Relaxed structures from a DFT study of these cases:
- a P vacancy with added H near the interface of pseudomorphic In0.5Ga0.5As on InP(001)
- a P vacancy near the interface of pseudomorphic In0.5Ga0.5As on InP(001)

They can include metastable forms and reference structures, such as a clean host or a free molecule. Learned potentials proposed many of the starting structures, and made any amorphous part.

A periodic cell (As56Ga24HIn72P40, net moment 1 μB), relaxed in HSE06:
193
Lattice="11.8138 0 0 0 11.8138 0 0 0 35.5036" pbc="T T T"
As 4.37 1.569 0.758
As 10.28 1.571 0.759
As 1.525 4.344 0.76
As 7.434 4.348 0.76
As 4.373 7.478 0.759
As 10.276 7.476 0.761
As 1.528 10.254 0.758
As 7.432 10.251 0.759
In 5.902 0.004 2.2
In 11.811 0.004 2.2
Ga 2.949 2.956 2.233
Ga 8.857 2.959 2.233
In 5.903 5.913 2.202
In 11.809 5.911 2.2
Ga 2.949 8.866 2.232
Ga 8.854 8.864 2.234
As 1.593 1.464 3.683
As 7.5 1.465 3.681
As 4.305 4.451 3.682
As 10.212 4.451 3.684
As 1.593 7.372 3.681
As 7.5 7.372 3.685
As 4.305 10.358 3.683
As 10.212 10.358 3.682
In 5.902 2.958 5.134
In 11.81 2.958 5.136
In 5.902 8.865 5.136
In 11.809 8.865 5.134
Ga 2.949 0.004 5.162
Ga 8.856 0.005 5.16
Ga 2.949 5.911 5.16
Ga 8.856 5.911 5.162
As 4.318 1.482 6.615
As 10.225 1.482 6.615
As 1.58 4.434 6.615
As 7.486 4.433 6.616
As 4.318 7.389 6.615
As 10.225 7.389 6.616
As 1.58 10.34 6.615
As 7.487 10.341 6.615
In 5.903 0.004 8.091
In 11.809 0.004 8.091
Ga 2.949 2.958 8.075
Ga 8.856 2.958 8.075
In 5.902 5.911 8.091
In 11.81 5.911 8.091
Ga 2.949 8.864 8.075
Ga 8.856 8.865 8.075
As 1.588 1.488 9.549
As 7.495 1.488 9.549
As 4.311 4.428 9.549
As 10.218 4.427 9.549
As 1.588 7.395 9.549
As 7.494 7.395 9.549
As 4.311 10.334 9.549
As 10.218 10.335 9.549
Ga 2.95 0.004 11.008
Ga 8.856 0.004 11.008
In 5.903 2.957 11.024
In 11.81 2.958 11.025
Ga 2.949 5.911 11.008
Ga 8.856 5.911 11.008
In 5.903 8.865 11.025
In 11.81 8.865 11.024
As 4.319 1.466 12.483
As 10.225 1.466 12.484
As 1.581 4.45 12.484
As 7.487 4.448 12.482
As 4.318 7.373 12.484
As 10.226 7.373 12.482
As 1.581 10.356 12.483
As 7.488 10.357 12.484
Ga 2.95 2.958 13.921
Ga 8.856 2.958 13.922
Ga 2.949 8.864 13.922
Ga 8.858 8.865 13.92
In 5.903 0.005 13.981
In 11.81 0.003 13.98
In 5.902 5.909 13.979
In 11.81 5.912 13.981
As 1.594 1.511 15.414
As 7.5 1.512 15.418
As 4.306 4.402 15.417
As 10.212 4.404 15.416
As 1.593 7.419 15.418
As 7.503 7.416 15.411
As 4.306 10.31 15.416
As 10.213 10.31 15.417
Ga 2.949 0.005 16.848
Ga 8.857 0.004 16.849
Ga 2.95 5.91 16.849
Ga 8.856 5.912 16.85
In 5.903 2.957 16.921
In 11.811 2.957 16.914
In 5.907 8.861 16.91
In 11.81 8.865 16.921
As 4.361 1.384 18.341
As 10.272 1.387 18.338
As 1.534 4.529 18.338
As 7.442 4.532 18.342
As 4.371 7.29 18.335
As 10.268 7.293 18.342
As 1.537 10.439 18.341
As 7.444 10.43 18.335
In 11.811 0.008 19.943
In 2.946 2.957 19.897
In 8.861 2.961 19.895
In 5.902 5.911 19.948
In 11.806 5.907 19.941
In 2.962 8.867 19.888
In 8.857 8.866 19.902
In 5.901 11.806 19.934
P 1.466 1.503 21.398
P 7.377 1.489 21.372
P 4.429 4.41 21.393
P 10.338 4.415 21.399
P 1.481 7.406 21.372
P 7.374 7.409 21.399
P 4.433 10.319 21.399
P 10.342 10.324 21.393
In 8.861 0.015 22.847
In 2.939 5.907 22.847
In 2.949 0.005 22.857
In 5.902 2.931 22.861
In 11.809 2.959 22.894
In 8.855 5.913 22.863
In 0.024 8.866 22.861
In 5.906 8.862 22.894
P 4.417 1.48 24.343
P 7.368 4.408 24.313
P 4.393 7.395 24.339
P 10.362 7.398 24.313
P 1.473 10.353 24.343
P 7.371 10.377 24.339
P 10.324 1.48 24.35
P 1.472 4.446 24.35
In 0.001 0.016 25.822
In 5.887 0.018 25.834
In 2.938 2.954 25.822
In 8.85 2.966 25.828
In 5.813 5.842 25.759
In 11.802 5.917 25.828
In 2.936 8.88 25.833
In 8.926 8.955 25.757
H 8.545 6.225 26.168
P 7.695 7.073 26.991
P 1.484 1.469 27.302
P 7.378 1.484 27.302
P 4.401 4.425 27.317
P 10.363 4.406 27.312
P 1.468 7.388 27.302
P 4.427 10.342 27.299
P 10.345 10.368 27.316
In 5.936 8.829 28.739
In 8.848 0.014 28.796
In 0.018 2.936 28.778
In 5.903 2.955 28.777
In 2.939 5.92 28.796
In 11.812 8.864 28.777
In 2.958 11.81 28.781
In 8.928 5.84 28.878
P 4.423 1.488 30.254
P 10.332 1.491 30.259
P 1.475 4.423 30.259
P 7.369 4.413 30.283
P 4.419 7.398 30.256
P 10.342 7.41 30.282
P 1.478 10.332 30.254
P 7.383 10.334 30.254
In 5.906 0.004 31.712
In 11.81 0.002 31.713
In 2.952 2.958 31.75
In 0.007 5.909 31.728
In 5.888 5.92 31.722
In 8.857 2.946 31.765
In 2.947 8.861 31.75
In 8.848 8.879 31.76
P 1.468 1.459 33.203
P 7.371 1.456 33.217
P 4.429 4.454 33.212
P 10.338 4.455 33.209
P 1.468 7.368 33.218
P 7.372 7.368 33.207
P 4.431 10.363 33.202
P 10.341 10.365 33.212
In 2.95 0.004 34.703
In 8.857 0.003 34.712
In 5.903 2.959 34.663
In 11.811 2.956 34.658
In 2.95 5.91 34.713
In 8.855 5.912 34.708
In 5.9 8.867 34.657
In 11.807 8.864 34.664

A periodic cell (As56Ga24HIn72P40, net moment 1 μB), relaxed in HSE06:
193
Lattice="11.8138 0 0 0 11.8138 0 0 0 35.5036" pbc="T T T"
As 10.299 1.549 0.764
As 4.385 1.551 0.76
As 1.546 4.326 0.764
As 7.452 4.327 0.759
As 4.402 7.464 0.775
As 10.296 7.457 0.76
As 1.545 10.239 0.76
As 7.446 10.221 0.775
Ga 2.964 2.938 2.238
Ga 8.874 2.94 2.234
In 0.013 5.893 2.201
In 5.928 5.893 2.209
Ga 8.872 8.838 2.242
Ga 2.966 8.851 2.236
In 0.015 11.801 2.206
In 5.917 11.802 2.202
As 1.607 1.45 3.688
As 7.513 1.451 3.682
As 4.319 4.436 3.683
As 10.226 4.437 3.684
As 1.607 7.358 3.682
As 7.517 7.353 3.695
As 4.318 10.346 3.686
As 10.226 10.342 3.683
In 0.008 2.945 5.137
In 5.916 2.944 5.136
In 0.009 8.851 5.136
In 5.915 8.852 5.137
Ga 2.962 5.899 5.16
Ga 8.872 5.895 5.168
Ga 2.962 11.806 5.165
Ga 8.868 11.805 5.16
As 4.328 1.473 6.617
As 10.233 1.472 6.615
As 1.59 4.425 6.614
As 7.496 4.422 6.617
As 4.327 7.379 6.615
As 10.236 7.379 6.618
As 1.589 10.33 6.616
As 7.496 10.331 6.615
Ga 8.864 2.948 8.074
Ga 2.958 2.95 8.073
In 0.005 5.902 8.091
In 5.911 5.902 8.089
Ga 2.957 8.856 8.074
Ga 8.864 8.857 8.074
In 0.004 11.809 8.089
In 5.911 11.809 8.09
As 1.592 1.483 9.546
As 7.499 1.483 9.547
As 4.315 4.423 9.547
As 10.222 4.422 9.547
As 1.592 7.39 9.547
As 7.499 7.39 9.547
As 4.315 10.329 9.547
As 10.222 10.329 9.547
Ga 2.953 0.001 11.004
Ga 8.86 0.001 11.003
In 0 2.953 11.021
In 5.907 2.953 11.021
Ga 2.952 5.908 11.003
Ga 8.86 5.908 11.005
In 0 8.86 11.021
In 5.906 8.86 11.021
As 4.319 1.466 12.479
As 10.224 1.466 12.478
As 1.58 4.45 12.477
As 7.487 4.449 12.479
As 4.316 7.373 12.477
As 10.225 7.373 12.479
As 1.58 10.356 12.479
As 7.487 10.358 12.476
Ga 2.948 2.96 13.914
Ga 8.855 2.959 13.916
Ga 2.948 8.865 13.916
Ga 8.854 8.869 13.913
In 5.903 0.005 13.976
In 11.807 0.004 13.974
In 5.899 5.911 13.972
In 11.809 5.911 13.975
As 1.588 1.517 15.405
As 7.497 1.516 15.411
As 4.3 4.408 15.41
As 10.208 4.408 15.409
As 1.589 7.422 15.411
As 7.491 7.428 15.402
As 4.302 10.314 15.409
As 10.207 10.315 15.41
Ga 2.943 0.011 16.835
Ga 8.852 0.01 16.844
Ga 2.943 5.916 16.844
Ga 8.845 5.923 16.828
In 5.898 2.964 16.909
In 11.806 2.961 16.908
In 5.897 8.87 16.912
In 11.803 8.869 16.909
As 4.352 1.394 18.326
As 10.265 1.395 18.334
As 1.527 4.535 18.334
As 7.432 4.551 18.322
As 4.355 7.301 18.335
As 10.25 7.302 18.323
As 1.526 10.449 18.325
As 7.434 10.445 18.334
In 5.89 0.018 19.929
In 11.806 0.013 19.935
In 2.942 2.962 19.889
In 8.852 2.987 19.872
In 5.894 5.921 19.937
In 11.781 5.915 19.919
In 2.936 8.878 19.882
In 8.847 8.874 19.891
P 1.456 1.513 21.39
P 7.356 1.544 21.353
P 4.42 4.422 21.382
P 10.329 4.422 21.393
P 1.425 7.427 21.354
P 7.365 7.418 21.39
P 4.415 10.337 21.377
P 10.33 10.332 21.383
In 2.938 0.015 22.847
In 8.851 0.062 22.793
In 2.892 5.917 22.794
In 5.896 2.973 22.881
In 11.801 2.966 22.892
In 8.846 5.921 22.851
In 5.886 8.881 22.868
In 11.795 8.871 22.88
P 4.413 1.491 24.332
P 10.317 1.481 24.338
P 7.383 4.447 24.35
P 1.471 4.453 24.338
P 4.342 7.4 24.262
P 10.323 7.383 24.349
P 1.461 10.357 24.332
P 7.365 10.428 24.261
In 5.787 5.9 25.708
In 8.868 8.982 25.705
In 5.894 0.022 25.807
In 11.802 0.009 25.817
In 2.945 2.966 25.817
In 8.856 2.955 25.835
In 11.811 5.911 25.836
In 2.931 8.873 25.806
P 7.041 7.728 26.945
P 1.484 1.468 27.283
P 7.384 1.468 27.297
P 4.44 4.43 27.297
P 10.403 4.364 27.301
P 1.484 7.382 27.297
P 10.338 10.33 27.296
P 4.38 10.389 27.27
H 7.913 6.852 27.777
In 2.936 0.017 28.777
In 0.04 2.912 28.788
In 5.922 2.945 28.779
In 2.959 5.901 28.777
In 0.007 8.845 28.778
In 5.812 8.956 28.79
In 8.866 11.808 28.778
In 9.048 5.714 28.972
P 4.444 7.375 30.25
P 1.494 10.316 30.25
P 7.403 10.311 30.25
P 4.439 1.471 30.251
P 10.348 1.46 30.259
P 7.4 4.336 30.33
P 1.506 4.407 30.258
P 10.414 7.379 30.326
In 5.932 5.891 31.72
In 2.965 8.842 31.749
In 0.014 11.789 31.716
In 5.923 11.8 31.712
In 2.978 2.939 31.753
In 8.879 2.882 31.805
In 0.067 5.887 31.763
In 8.875 8.836 31.758
P 1.486 1.44 33.202
P 7.386 1.401 33.247
P 4.455 4.439 33.211
P 10.365 4.428 33.212
P 7.393 7.347 33.213
P 1.521 7.351 33.244
P 4.449 10.343 33.199
P 10.355 10.339 33.212
In 0.019 2.933 34.665
In 5.921 2.936 34.664
In 2.992 5.888 34.734
In 8.881 5.886 34.708
In 0.017 8.845 34.664
In 5.917 8.849 34.659
In 2.967 11.799 34.703
In 8.879 11.774 34.735

A periodic cell (As56Ga24HIn72P40, charge -1), relaxed in HSE06:
193
Lattice="11.8138 0 0 0 11.8138 0 0 0 35.5036" pbc="T T T"
As 4.381 1.571 0.745
As 1.541 4.344 0.738
As 7.439 4.342 0.747
As 7.441 10.258 0.738
As 10.288 1.572 0.76
As 4.382 7.477 0.76
As 10.284 7.473 0.754
As 1.536 10.252 0.75
In 0.003 0 2.189
In 5.91 0.003 2.182
Ga 2.956 2.956 2.215
Ga 8.861 2.961 2.223
In 0.008 5.905 2.18
In 5.914 5.907 2.188
Ga 2.954 8.864 2.223
Ga 8.859 8.868 2.215
As 1.601 1.463 3.674
As 7.505 1.462 3.675
As 4.311 4.449 3.675
As 10.221 4.452 3.675
As 1.597 7.367 3.676
As 7.508 7.372 3.675
As 4.312 10.358 3.675
As 10.217 10.355 3.676
In 0.001 2.955 5.125
In 5.907 2.954 5.125
In -0.001 8.86 5.126
In 5.907 8.862 5.125
Ga 2.955 0.003 5.152
Ga 8.861 0.002 5.152
Ga 2.955 5.908 5.152
Ga 8.864 5.912 5.152
As 4.323 1.48 6.613
As 10.23 1.48 6.611
As 1.585 4.43 6.611
As 7.493 4.431 6.609
As 4.323 7.386 6.611
As 10.231 7.387 6.614
As 1.585 10.337 6.61
As 7.492 10.337 6.612
In 0 0 8.086
In 5.907 0 8.087
Ga 2.953 2.954 8.072
Ga 8.86 2.954 8.07
In 0 5.906 8.087
In 5.907 5.907 8.085
Ga 2.953 8.861 8.07
Ga 8.86 8.861 8.072
As 1.591 1.483 9.548
As 7.498 1.484 9.548
As 4.315 4.424 9.548
As 10.221 4.423 9.549
As 1.592 7.391 9.548
As 7.498 7.39 9.548
As 4.314 10.33 9.548
As 10.222 10.331 9.549
Ga 2.952 -0.001 11.009
Ga 8.859 -0.001 11.009
In 5.905 2.952 11.026
In 11.812 2.952 11.027
Ga 2.952 5.906 11.009
Ga 8.858 5.906 11.009
In 5.905 8.859 11.027
In 11.812 8.859 11.026
As 4.321 1.46 12.485
As 10.227 1.46 12.485
As 1.583 4.444 12.485
As 7.489 4.444 12.485
As 4.32 7.367 12.485
As 10.228 7.367 12.484
As 1.583 10.351 12.485
As 7.49 10.351 12.485
Ga 2.951 2.951 13.928
Ga 8.857 2.95 13.928
Ga 2.951 8.858 13.928
Ga 8.858 8.857 13.928
In 5.903 5.904 13.987
In 11.81 5.905 13.987
In 5.904 11.811 13.987
In 11.811 11.811 13.988
As 1.594 1.505 15.421
As 7.501 1.505 15.422
As 4.307 4.396 15.422
As 10.213 4.396 15.42
As 1.593 7.413 15.421
As 7.501 7.412 15.42
As 4.306 10.303 15.421
As 10.214 10.302 15.422
In 5.904 2.95 16.931
In 11.811 2.951 16.929
Ga 2.948 5.903 16.859
Ga 8.854 5.901 16.859
In 5.904 8.857 16.929
In 11.812 8.859 16.932
Ga 2.949 11.81 16.86
Ga 8.856 11.808 16.859
As 4.363 1.376 18.347
As 10.271 1.376 18.344
As 1.537 4.521 18.349
As 4.363 7.284 18.344
As 10.268 7.282 18.342
As 7.442 10.43 18.349
As 7.443 4.522 18.352
As 1.538 10.432 18.352
In 2.949 2.946 19.916
In 8.856 2.942 19.914
In 2.956 8.856 19.915
In 8.855 8.851 19.91
In 11.809 0.002 19.96
In 5.896 5.902 19.959
In 11.804 5.901 19.956
In 5.9 11.81 19.961
P 1.465 1.497 21.408
P 7.372 1.489 21.405
P 4.428 4.403 21.404
P 10.34 4.396 21.397
P 1.466 7.398 21.39
P 7.365 7.402 21.397
P 4.436 10.309 21.409
P 10.337 10.312 21.39
In 5.901 2.947 22.907
In 0.009 2.967 22.921
In 2.926 5.889 22.87
In 8.848 5.894 22.852
In 5.922 8.87 22.922
In 11.809 8.855 22.888
In 2.948 11.808 22.871
In 8.841 11.785 22.872
P 10.329 1.452 24.324
P 4.407 7.373 24.324
P 10.325 7.366 24.304
P 4.42 1.463 24.355
P 7.382 4.431 24.356
P 1.452 4.465 24.383
P 1.473 10.335 24.351
P 7.42 10.31 24.386
In 11.808 0.006 25.828
In 8.848 2.906 25.817
In 2.937 2.959 25.822
In 5.859 5.894 25.817
In 2.959 8.854 25.828
In 5.914 11.795 25.821
In 11.733 5.957 25.907
In 8.918 8.772 25.913
P 1.488 1.462 27.298
P 7.359 1.47 27.306
P 10.36 4.313 27.277
P 4.425 4.407 27.306
H 10.254 7.309 27.349
P 1.512 7.376 27.306
P 7.261 7.406 27.278
P 4.416 10.35 27.298
P 10.332 10.376 27.306
In 9.098 6.148 28.531
In 11.749 8.797 28.729
In 2.954 0.001 28.787
In 8.853 0.015 28.78
In 0.009 2.908 28.787
In 5.959 3.005 28.804
In 2.968 5.9 28.779
In 5.859 8.87 28.788
P 7.504 4.537 30.136
P 4.443 1.502 30.238
P 1.477 4.418 30.25
P 1.463 10.31 30.219
P 10.325 1.476 30.274
P 4.418 7.383 30.275
P 7.383 10.325 30.251
P 10.357 7.419 30.359
In 5.965 5.879 31.649
In 5.91 0.011 31.696
In 2.964 2.957 31.732
In 8.832 3.01 31.684
In 0.015 5.896 31.738
In 2.937 8.872 31.728
In 0.012 11.796 31.692
In 8.849 8.877 31.778
P 1.475 1.455 33.191
P 7.389 1.478 33.178
P 10.338 4.44 33.207
P 4.459 4.463 33.177
P 1.487 7.367 33.217
P 7.364 7.358 33.208
P 4.435 10.363 33.191
P 10.348 10.376 33.218
In 0.002 2.947 34.641
In 5.91 2.957 34.63
In 0 8.861 34.649
In 5.899 8.864 34.642
In 2.957 0.005 34.686
In 8.862 0.028 34.687
In 2.981 5.909 34.686
In 8.863 5.911 34.689
